DFT results

- the transition state of the gas-phase protolysis Co(acac)2 + HCl → Co(acac)Cl + Hacac, quartet path; Hacac: acetylacetone (enol), acac: acetylacetonate: ωB97X-D3(BJ) d(Co–O) of the breaking bond 1.99 Å, Mayer bond order of the scissile cobalt–oxygen bond 0.72, d(H–Cl) of the breaking bond 1.41 Å, Mayer bond order of the scissile hydrogen–chlorine bond 0.70, distance between the Co and Cl atoms of the bond being made 2.58 Å, Mayer bond index for the forming Co-Cl bond 0.35
- gaseous CoOF2, name: difluorooxocobalt: ωB97X-D3(BJ) R_Co–O 1.561 Å, center-to-ligand Co-F separation 1.710 Å, angle between two Co–F bonds 147 deg, angle subtended at Co by F and O 106 deg
- the reactant complex of the gas-phase ligand exchange Co(acac)2 + BH3 → CoH(acac) + BH2OC(CH3)(CHC(CH3)(O)), quartet; acac: acetylacetonate: ωB97X-D3(BJ) Co–O distance (bond broken in the reaction) 1.99 Å, MBO of the Co–O bond that breaks in the reaction 0.76, B–H distance (bond broken in the reaction) 1.23 Å, MBO of the B–H bond that breaks in the reaction 0.89, cobalt–hydrogen distance for the bond that the reaction forms 2.35 Å, Mayer bond index of the Co-H bond that the reaction creates 0.09
- intermediate of the gas-phase ligand exchange Co(acac)2 + AlH3 → CoH(acac) + AlH2(acac), quartet, with both the old and the new bonds; acac: acetylacetonate: ωB97X-D3(BJ) Co–O distance (bond broken in the reaction) 2.01 Å, MBO of the Co–O bond that breaks in the reaction 0.55, Al–H distance (bond broken in the reaction) 1.69 Å, MBO of the Al–H bond that breaks in the reaction 0.59, cobalt–hydrogen distance for the bond that the reaction forms 1.75 Å, Mayer bond index of the Co-H bond that the reaction creates 0.40
- gaseous Co(acac)2, name: bis(acetylacetonato)cobalt: ωB97X-D3(BJ) center-to-ligand Co-O separation 1.948 Å, minimum O-Co-O angle 96 deg, ∠(O–Co–O)_max 117 deg
- gaseous CoOBr, name: bromooxocobalt: ωB97X-D3(BJ) R_Co–O 1.617 Å, R_Co–Br 2.267 Å, angle subtended at Co by Br and O 180 deg